Formula; Symmetry; Case; Method; Remark; Result
initially clean Mo(110) surface with Br at a coverage of 7.2 × 10¹⁴ cm⁻²; -; recoil ejection of MoBr2 from the surface, kick along the outward normal to the group MoBr2 as a whole with ligands that it shared with its neighbours, which has 10 Mo-Mo and 4 Br-Mo bonds to the surface and whose Mo lies 2.08 Å below the highest atom, 0.84 nm² cell at 0 K; r2SCAN; this method missed its lab check on differences between elements' cohesive energies; single-point removal energy of neutral MoBr2 with no geometry optimization 9.48 eV
gas-phase ligand exchange CoCl2 + CH3CH(CH3)OH → Co(CH3CH(CH3)O)Cl + HCl; -; -; ωB97X-D3(BJ); -; "d(Co-Cl) for the reacting bond of reactant 1 2.09 Å; Mayer bond order of the reacting Co-Cl bond in the first reactant 1.13; Hirshfeld charge of Co in the first reactant 0.44 e; d(H–O) of the reacting bond in the second reactant 0.96 Å; Mayer bond order of the second reactant's reacting hydrogen–oxygen bond 0.98"
extra Y atom in phosphosilicate glass with one P to eight Si; -; averaged over the lowest-energy site in each cell; r2SCAN+rVV10 on r2SCAN geometries; "not checked against measurements; the glass is a bond-switching model"; "(3+/+) CTL above the VBM 1.49 eV; (+/0) CTL above the VBM 4.37 eV"
ordered Hf0.5Zr0.5O2; Pc; Ag replacing Hf (Ag_Hf), overall spin moment 1 μB when the defect charge is 0, 0 μB when it is -1; DD-r2SCAN; such values missed their lab check; "Franck–Condon relaxation energy in charge state 0 after a vertical transition from charge state -1 0.99 eV; dimensionless Huang–Rhys coupling constant S for the defect relaxing in charge state 0 from its charge -1 geometry 23; 1D effective phonon energy ħΩ, charge 0, 0/-1 CCD 35 meV; Franck–Condon relaxation energy in charge state -1 after a vertical transition from charge state 0 1.32 eV; dimensionless Huang–Rhys coupling constant S for the defect relaxing in charge state -1 from its charge 0 geometry 30; 1D effective phonon energy ħΩ, charge -1, 0/-1 CCD 40 meV"
cubic (zinc-blende) ZnS(110) with H2S adsorbed two-thirds molecularly and one-third dissociatively as SH and H, at one molecule per surface Zn site; -; band of the S-H stretch of SH bonded to Zn (one mode per cell) at the reacting site before the step S-H* + HfCl4 → S-HfCl3* + HCl, computational cell 1.2 nm² in area; r2SCAN+rVV10; not checked against measurements; IR intensity per cell from the dynamic dipole normal to the surface 0.1 km/mol
the gas-phase reaction Mo(CO)5(PH3) → Mo(CO)4(PH3) + CO; -; -; a collision-limit estimate on ωB97M(2)//PBE0-D3(BJ); not checked against measurements; "log₁₀ of the upper-bound high-pressure-limit rate coefficient in s⁻¹ at 200 °C -0.4; log₁₀ of the upper-bound high-pressure-limit rate coefficient in s⁻¹ at 300 °C 2.8; log₁₀ of the upper-bound high-pressure-limit rate coefficient in s⁻¹ at 400 °C 5.1"
amorphous indium-zinc oxide (1:2 In:Zn); -; "Zn atom (bonded to 4 O; 3.04 Å from the defect) at an O vacancy holding two H (charge 0; as two H on metals; the missing O was bonded to 2 In and 2 Zn; nearest metals Zn at 1.9 Å, In at 2.4 Å, Zn at 2.6 Å, In at 2.8 Å and Zn at 3.0 Å)"; LAK on r2SCAN geometries; "such values missed their lab check; a learned potential made the glass"; ⁶⁷Zn quadrupole coupling constant (C_Q) -19.2 MHz
amorphous indium gallium zinc oxide with an atomic ratio of In:Ga:Zn = 1:1:2; -; "Ga atom (bonded to 4 O; 3.25 Å from the defect) at an O vacancy holding one H (charge +1; as H on metal; the missing O was bonded to 2 In and 2 Zn; nearest metals Zn at 1.7 Å, In at 2.2 Å, In at 2.5 Å, Zn at 2.7 Å and Ga at 3.2 Å)"; r2SCAN; "such values missed their lab check; a learned potential made the glass"; "⁷¹Ga quadrupole coupling C_Q (eQV_zz/h) 15.0 MHz; electric field gradient asymmetry parameter 0.21"
CuAl2; I4/mcm; Re migration by the vacancy mechanism, on Al's site, paired with a vacancy of Al; RPBE on r2SCAN geometries; the same calculation in r2SCAN missed its lab check; diffusion activation energy at constant vacancy concentration 0.96 eV
(110) surface of CuCl; -; reaction Cu(CH3CN)* + Cl* → Cu vacancy + CuCl(CH3CN)(g) at a top Cu atom (originally bonded to 3 Cl), periodic surface cell, 1.60 nm² in area; ωB97M-V//r2SCAN+rVV10; "not checked against measurements; the whole slab distorted, so it may not be the real surface"; desorption energy (E_des) of the etch product 1.83 eV
first intermediate in the aqueous cleavage of the Si-Sb bond of SiH2(OH)-SbH2 (a cluster model of antimony-doped silicon) by acid hydrolysis with H3O⁺; -; "3 further explicit waters, etchant at 1 mol/L, associative path; at this point: with the bond whole"; ωB97M-V/SMD//B3LYP-D4; -; "bond order (Wiberg) of the Si–Sb linkage to the departing fragment 0.83; IAO charge on the central Si atom 0.99 e; IAO charge on the leaving Sb 0.78 e"
Al–P bond cleavage in Al(OH)2(H2O)-PH2 (a cluster model of AlP) by HF in aqueous solution; -; 3 extra explicit H2O, [etchant] = 1 M, incoming ligand coordinates to the metal first; r2SCAN-D4/SMD//B3LYP-D4; "this method missed its lab check; no saddle was found, so a constrained structure stands in for it; includes the metal's uptake of water; the metal may hold too few waters"; free energy at 25 °C of the third activated complex (cleavage of the Al-P bond) with the separated reactants taken as zero -98.7 kJ/mol